First-principles data

We ran DD-PBE0 on Zn substituting for B in RaB2PbO6 in R-3 (1 in 8) and found that its net spin magnetic moment per cell is 1 Bohr magnetons and its max. atomic spin moment m_s is 0.246 Bohr magnetons.

When monoclinic GeNb2Si5Ti in C2 is calculated with optB86b-vdW (remark: doubtful: it includes the strain energy of another functional's geometry), the formation energy from the elements is -0.52 eV per atom.

We ran mBEEF on a thin (010)-oriented layer of Mo3Ti (roughly 9 Å in thickness, a {110} face of the cubic parent, outermost titanium substituted with tantalum) and found that its DOS near E_F (about ±0.2 eV) is 0.751 states/eV per atom.

When the (110) surface plane of L21 Ag2ErIn (4.9 Å thin film) is calculated with PET-OMat-S (machine-learned potential), the surface energy per unit area is 0.88 J m⁻².

We ran DFT (PBEsol) on CdHg3SeS3 in R3m and found that its calculated E_gap is 0.00 eV.

We ran DFT (r2SCAN) on the (100) surface plane of orthorhombic CaPb4S5 in Immm (8.3 Å thin film) and found that its nearest-neighbor distance averaged over all atoms is 2.710 Å, its film thickness (nucleus to nucleus) is 6.285 Å and its separation of the closest pair of atoms is 2.673 Å.

We ran hybrid DFT (HSE06) on monoclinic SbSc5Se5 in C2/m and found that its DOS near E_F (about ±0.4 eV) is 0.302 states/eV per atom.

In the lab, TiO2 (I41/amd) shows a band gap of 3.2 eV (anatase, bulk). When anatase (titanium dioxide) is calculated with hybrid DFT (HSE06), the calculated width of the largest electronic gap close to E_F is 3.714 eV and the calculated ε(lowest unoccupied) − ε(highest occupied) is 3.714 eV.

When RbCaH3 in Pm-3m is calculated with vdW-DF, the effective mass of electrons is 0.53 m0.

When hexagonal In2La6Pd in P-62m is calculated with hybrid DFT (HSE06), the DOS near E_F (about ±0.4 eV) is 1.089 states/eV per atom.

We ran HLE16 on a neutral missing manganese atom (v_Mn) (site 1 of 2) in orthorhombic Mn3Rb2Se4 in Ibam (36-atom supercell) (remark: not the ground state) and found that its net spin magnetic moment per cell is 53 Bohr magnetons and its max. atomic spin moment m_s is 4.554 Bohr magnetons.

We ran DFT (r2SCAN) on monoclinic Te3TiZr in P21/m and found that its cell volume per atom is 27.3 Å³/atom.